Computed values

Crystal; Space group; Theory; N(EF) [per eV per atom]
Ba₂AgO; No. 14; r²SCAN+rVV10; 0.53